DFT results

r²SCAN run on CeRuAsN (P4/nmm) finished: {001} Wulff area fraction = 11.7 %
RPBE run on tetragonal cadmium diphosphide(001) finished: ΔE_C (RPBE) = 4.13 eV
r2SCAN+rVV10 run on monoclinic Ga4SnO8 (C2/m, No. 12) finished: enthalpy of formation = -2.1 eV/atom
r²SCAN run on Hf5RhSb2 (I4/mcm) finished: D_calc = 12.40 g/cm^3, energy relative to competing phases = 57 meV atom⁻¹, cohesive energy Ec = 5.94 eV/atom, electronic DOS g(EF) = 0.93 per eV per atom
r²SCAN run on tetragonal MgZrN2(105) (I41/amd, No. 141) finished: surface formation energy = 1.6 J/m²
r²SCAN run on Ag3CuGa20S32 (I-42m) finished: optical dielectric constant calculated with r2SCAN = 5.70
r2SCAN+rVV10 run on rhombohedral ordered Mg0.5Hg0.5Se0.5S0.5 (R3m, No. 160) finished: ionisation energy of a hydrogen-like donor = 10.2 meV, donor Bohr radius = 57.6 Å, total (electronic + ionic) dielectric constant ε0 for screening of a point charge = 12.3
HSE06 run on orthorhombic CuSbTe (Pnma, No. 62) finished: computed minimum direct band gap = 0.46 eV, bandgap calculated with spin–orbit coupling (SOC) = 0.11 eV
HSE06 run on tetragonal GaGe2Sb (I-42d, No. 122) finished: computed electronic band gap = 0.4 eV
r²SCAN run on cubic MgZnSn(110) (F-43m, No. 216) finished: surface formation energy = 0.8 J/m²
HSE06 run on ZnIn2SnO6 (Ibca) finished: computed electronic band gap = 2.6 eV
r²SCAN run on monoclinic Mg2Zr (C2/m, No. 12) finished: shear modulus = 27 GPa, Young's modulus E = 70 GPa